Formula & Space group & Functional & Calculated band gap [eV] \\
\hline
C4H4Br2 & P-1 & evGW0@r²SCAN & 5.55 \\
Sr$_2$RhNiSi$_2$ & No. 115 & HSE & 0.00 \\
MgAgGaSe$_3$ & No. 8 & r²SCAN0 & 2.19 \\
Ba$_2$SrZr$_2$HfO$_9$ & No. 164 & GW (G₀W₀@r²SCAN) & 5.03 \\